- the reaction Al(CH3CH(CH2)CH3)2Cl* → Al(CH3CH(CH2)CH3)2* + Cl* on Al-terminated D023-ZrAl3(110): r2SCAN+rVV10//rev-vdW-DF2 (remark: the same calculation in rev-vdW-DF2 missed its lab check) energy barrier for the surface reaction from the adsorbed initial state 0.15 eV, transition-state energy referenced to the vapor-phase reactant -1.62 eV
- ordered Hf0.5Zr0.5O2 [Pc], Ta-for-Hf substitution paired with a H interstitial, net spin 1 μB at charge -1 and 0 μB at charge -2, in a metastable form at charge -2: HISS + one-dimensional multiphonon theory with HSE06 coupling (remark: a lower electronic state was found; such values missed their lab check badly, and real capture can be far faster) σn(T = 300 K) for direct multiphonon capture of an electron at a defect of charge -1 1.1e-18 cm²
- clean AlN(10-10), surface N atom (bonded to 3 Al, and to B of the adsorbate; 0.1 Å below the adsorbate-free surface's top heavy atom) beside intact adsorbed BF3, coverage 1.08 per nm²: r2SCAN+rVV10 (remark: at best metastable, as a reacted form is lower; a bond of the surface opens) shortest N–Al bond 1.90 angstrom, length of the longest nitrogen–aluminum bond 1.92 angstrom, distance from surface N to the bonded B atom of the adsorbate 1.56 angstrom
- amorphous phase of GeSe2, reaction Se-Se + CH3OH → Se-OCH3 + H-Se of one molecule with one Se-Se bond, at one 2.38 Å bond picked for a low transition state, with the attacked Se bonded to 1 Ge and 1 Se, and the leaving Se to 1 Ge and 1 Se at an angle of 96° to the bond: r2SCAN+rVV10 (remark: barely checked against measurements; a learned potential made the glass; probably about 0.2 eV too low, to judge by coupled cluster on molecules; a higher saddle may lie on the way; counted from a lower form of the glass) TS energy (relative to the isolated molecule and bare glass) 1.36 eV
- rock salt AlN with Ga on 8.33% of the cation sites and Gd on 8.33% of the cation sites, stress-free, one quasi-random Al40Ga4Gd4N48 cell: GGA-PBEsol (remark: the same calculation in r2SCAN+rVV10 missed its lab check) energy relative to the wurtzite phase 322.6 meV per formula unit
- reactant complex (RC) of the oxidative addition W(CO)5(g) + PH3(g) → WH(PH2)(CO)5(g), singlet: ωB97X-D3(BJ) r(P–H) of the scissile bond 1.41 angstrom, Mayer bond order of the P–H bond broken in the reaction 0.94, tungsten–phosphorus distance for the bond that the reaction forms 2.46 angstrom, Mayer bond order of the W–P bond formed in the reaction 0.80, tungsten–hydrogen distance for the bond that the reaction forms 3.38 angstrom, Mayer bond order of the W–H bond formed in the reaction 0.00
- amorphous In-Ga oxide (In:Ga = 1:2), O atom (bonded to 1 In and 2 Ga; 2.74 Å from the defect) at an O vacancy holding two H (charge 0; as two H on metals; the missing O was bonded to 2 Ga; nearest metals Ga at 1.7 Å, Ga at 1.9 Å, Ga at 2.6 Å, In at 3.4 Å and In at 3.5 Å): HSE06 on r2SCAN geometries (remark: such values missed their lab check; a learned potential made the glass; includes a lasting rearrangement of the glass) ¹⁷O quadrupole coupling constant (C_Q) 5.68 MHz
- the aqueous cleavage of the Si-O bond of SiF-O at a corner of the cage Si4O6, whose other corners bear H (a cluster model of SiO2) by H3PO4, 3 further explicit waters, etchant at 1 mol/L, associative path: PBE0-D3(BJ)/SMD//B3LYP-D4 (remark: this method missed its lab check) Gibbs free energy of the first intermediate (adduct) relative to the separated reactants at 25 °C 13.9 kJ mol⁻¹